Pd19Ge12 (C2); r2SCAN meta-GGA; mean Bader charge (Pd): -0.27 e; mean Bader charge (Ge): 0.44 e
Sr4TlSn3 (Pmm2); r2SCAN meta-GGA; mean Bader charge (Sr): 1.35 e; mean Bader charge (Tl): -1.30 e; mean Bader charge (Sn): -1.36 e